Computed values

| Crystal | Symmetry | Case | Method | Remark | Valence band maximum below the vacuum level [eV] |
|---|---|---|---|---|---|
| Al2PSb | R3m | (11-20)-oriented surface, thickness t = 4.1 Å | HSE | - | 6.0 |
| HfPtSe2Te2 | - | sheet | GAM | doubtful | 4.7 |
| SnGeO3 | R-3 | sheet, 1 layer | LDA | - | 5.8 |
| Bi3AsTe3 | P2_1/m | (010)-oriented surface, thickness t = 8.6 Å | BLYP | - | 4.4 |
| Li2RbF3 | Immm | (100)-oriented surface, thickness t = 5.8 Å | mBEEF | - | 7.3 |
| marcasite-type OsTe2 | - | (010)-oriented surface, thickness t = 12.8 Å | HSE | - | 5.0 |
| ZrP2O7 | Pnnm | (001)-oriented surface, thickness t = 10.9 Å | TASK | - | 8.5 |
| Ba3Si2As4 | C2/c | (001) surface, 12.9 Å film | LDA | - | 3.7 |
| In2Se | P-3m1 | (11-20)-oriented surface, thickness t = 8.1 Å | HSE | - | 4.0 |
| AuSr2N | R-3m | (11-20)-oriented surface, thickness t = 3.8 Å | HSE | - | 3.1 |
| CsO4Br | I4_1/amd | (001)-oriented surface, thickness t = 14.8 Å | HSE12s | - | 9.0 |
| OsKF6 | R-3 | (11-20)-oriented surface, thickness t = 11.3 Å | GGA-PBEsol | - | 7.0 |
| AuInTe2 | - | neutral Au vacancy in a sheet, 32-atom cell | vdW-DF-C09 | - | 5.1 |
| SnSe3 | P2_1/m | (100)-oriented surface, thickness t = 5.6 Å | GGA-PBEsol | - | 4.8 |
| CuGePSe | R3m | (11-20)-oriented surface, thickness t = 9.6 Å | r²SCAN | - | 5.0 |
| PtSn2S6 | C2/m | two-dimensional crystal, thickness 1 layer | rev-vdW-DF2 | - | 6.5 |